Computed values

compound	space group	system	method	remark	activation energy of diffusion with equilibrium vacancies, Ni-rich [eV]	activation energy of diffusion with equilibrium vacancies, Al-rich [eV]
Ni2Al3	P-3m1	Nb migration by the vacancy mechanism, on Ni's site, paired with a vacancy of Ni, rich limits set by the pure elements or spontaneous vacancies, ignoring other compounds	r²SCAN	this method missed its lab check; may not be converged with the cell's size; an upper bound; diffusion in real samples may be far faster	3.02	1.42